{"formula": "calcium magnesium tungstate (Ca₂MgWO₆)", "sg": "R3, rhombohedral", "xc": "hybrid DFT (HSE06)", "calculated least direct gap [eV]": 4.97, "density [g/cm³]": 5.45, "energy above competing phases [meV/atom]": 21}
{"formula": "CdTe3", "sg": "P-3m1", "case": "(11-21) surface", "xc": "r2SCAN+rVV10", "remark": "perhaps lowered by a distortion", "surface energy [J/m2]": 0.13}
{"formula": "PbInF7", "sg": "Pmmn", "xc": "HSE06+D3", "formation energy [eV/atom]": -2.16}
{"formula": "La₂Pt₅B₂", "sg": "P4/mmm, tetragonal", "xc": "DFT (r2SCAN)", "formation energy [eV/atom]": -0.79}
{"formula": "K₂Ti₅N₇", "sg": "R3̄m, rhombohedral", "case": "face: (0 1 14)", "xc": "DFT (r2SCAN)", "mean surface energy of the equilibrium shape [J/m²]": 0.81, "share of the equilibrium shape on its main form of face [%]": 74, "flatness of the equilibrium shape": 1.45, "elongation of the equilibrium shape": 1, "sphericity of the equilibrium shape": 0.83, "formation energy of a 5 nm particle [eV per atom]": -1.397}
{"formula": "Li₂TaNbO₆", "sg": "R3, rhombohedral", "xc": "DFT (r2SCAN)", "electronic permittivity by r2SCAN": 4.79}
{"formula": "Be2WO4N3F2", "sg": "Cmc21", "xc": "r2SCAN+rVV10", "net magnetic moment [μB/atom]": 0.00}
{"formula": "RhPdAl₂ (011̄8)", "sg": "R3̄m, rhombohedral", "xc": "DFT (r2SCAN)", "work function [eV]": 4.89}